Si grain-boundary diffusion in fcc Al along the Σ5 (310)[001] symmetric tilt boundary by RPBE (remark: the same calculation in r2SCAN missed its lab check) → migration barrier of the pair of substitutional Si and a vacancy on Al sites (along [001]) 0.40 eV, migration barrier of the pair of substitutional Si and a vacancy on Al sites (along [1-30]) 0.65 eV, migration barrier of the Si interstitial or interstitialcy (along [001]) 0.30 eV, migration barrier of the Si interstitial or interstitialcy (along [1-30]) 0.65 eV